Calculated properties

oxygen vacancy near the a-ZrO2/a-Al2O3 interface, 0.1 Å into the amorphous Al2O3 from interface 1, total charge 0, reaction: the O vacancy + H2 → 2 H on its cations by RPBE (remark: one path at one site in one model; the start was held apart, and is no minimum; the H2 is bound to the site; not checked against measurements) → energy of the initial state relative to the neutral site alone and H2 in the gas 1.18 eV
NH2 on clean Si(100)-p(2×2) with buckled dimers, molecularly adsorbed at 0.85 per nm² by RPBE-D3//r2SCAN+rVV10 (remark: the same calculation in r2SCAN+rVV10 missed its lab check) → adsorption energy (negative if bound) -3.36 eV